Computed values

compound, space group, case, theory, remark, result
Y5BSe4, I4/m, "neutral Y vacancy (next to 2 B and 4 Se), 40-atom cell", r²SCAN, -, DOS within ~0.4 eV of E_F 0.282 states/eV per atom
AuSn(001), No. 62, film thickness 8.3 Å, HSEsol, doubtful: it includes the strain energy of another functional's geometry, γ_surf 0.7 J/m2
Pb3CdSeTe3, Cm, "(010) surface, 4.4 Å film", DFT-LDA, -, VBM depth below vacuum 5.0 eV
Sr2AgGa(010), No. 38, film thickness 9.1 Å, r²SCAN+SOC, -, WF 2.8 eV
Pb2HgSnTe3Se, No. 6, -, r²SCAN, -, density 7.513 g/cc; mean nearest-neighbour (NN) spacing 2.890 angstrom; a 7.720 angstrom; unit-cell edge length b 4.541 angstrom; unit cell dimension c 7.758 angstrom; conventional unit cell angle β 103.7 degrees
barium manganese niobate, No. 164, "neutral vacant O site (next to 2 Nb), 30-atom simulation cell", r²SCAN+rVV10, -, calculated maximum bandgap in the neighbourhood of the Fermi energy 0.736 eV; calculated energy gap between occupied and unoccupied states 0.000 eV
SrPdCuGe2, No. 119, -, PET-OMAD-S (machine-learned potential), -, bulk modulus B 80 GPa
Au3Ag2In4, P3m1, "neutral In-on-Ag antisite (10-fold site), 36-atom cell", r²SCAN, -, DOS within ~0.4 eV of E_F 0.329 states/eV per atom
BaAl2Te4(101), No. 125, film thickness 7.8 Å, WC, -, EA 3.1 eV
SrCaCu4Al6, P6/mmm, -, PET-OMAD-S (machine-learned potential), -, mean atomic volume 17 A^3/atom
Hf3ZrSe6Te2, No. 10, -, r²SCAN+D3(BJ)-ATM, -, DOS within ~0.4 eV of E_F 0.126 states/eV per atom
Y2Pt3AuAl4, No. 115, "neutral Au self-interstitial, vs. pure elements, 30 atoms/cell", vdW-DF2, doubtful: it includes the strain energy of another functional's geometry, energy of formation 2.8 eV
SrBiO3, R-3, "(11-20) surface, 12.2 Å film", r²SCAN, -, EA 3.8 eV
Ba2ScO4, No. 139, -, MACE-MPA-0 (machine-learned potential), -, VRH shear modulus G 38.64 GPa; E_Hill 100.6 GPa; elastic stiffness c11 161.2 GPa; elastic stiffness c12 54.32 GPa; elastic stiffness c13 52.04 GPa; elastic stiffness c33 127.6 GPa
Zr2TaFe, P4mm, "(110) surface, 4.4 Å film", GGA-PBEsol, -, γ_surf 1.9 J/m2
Al7P3As4, No. 1, "Sb substituting for As (site 4 of 4), substitution level 1/8", HSE, -, substitution energy E_sub 1.0 eV